tetragonal TbAgTe₂ in P-42₁m; r2SCAN+rVV10 shifted to the HSE06 gap; static refractive index n(0): 3.08; high-frequency relative permittivity: 9.51; 589 nm refractive index: 3.76; long-wavelength refractive-index anisotropy: 0.088; birefringence (λ = 589 nm): 0.091; E_onset (direct absorption, α = 1/μm): 1.91 eV
triclinic CuFeCl₅ in P-1; r2SCAN+U+rVV10; net magnetic moment μ: 0.00 Bohr magnetons per atom
hexagonal NdCuIn in P-62m; r2SCAN; DOS at EF: 0.58 per eV per atom
tetragonal CaNiAl₃ in I4mm; r2SCAN; average imaginary part of the interband relative permittivity (800–2500 nm): 33
AcMn3Ga4O12 in Im-3; r2SCAN+U shifted to the HSE06 gap; E_onset (direct absorption, α = 10/μm): 4.63 eV; absorption coefficient at 589 nm from direct transitions: 0.00 per μm; ideal solar cell efficiency for a 0.5 μm thick absorber with direct absorption only: 0.0 %
tetragonal Ti₄Ru₅Ge in P4/mmm; r2SCAN; average imaginary part of the interband relative permittivity (800–2500 nm): 20
cubic LaYRhIr in F-43m; r2SCAN; reflectance at 450 nm: 44 %; reflectance at 550 nm: 48 %; reflectance at 633 nm: 52 %; reflectance at 650 nm: 53 %
V4Pd5 in I4/mmm; r2SCAN; net magnetic moment μ: 0.00 Bohr magnetons per atom